Compound, Space group, Functional, Plasma energy [eV], Root mean square Fermi speed [×10⁶ m/s], States of both spins at Fermi level [per eV per atom], Electron phonon coupling lambda, Transport electron phonon coupling, Phonon energy below which half of the transport coupling lies [meV]
La1 Te3, Cmcm, PBEsol+SOC, 5.4, 1.27, 0.22, 0.49, 0.75, 9.9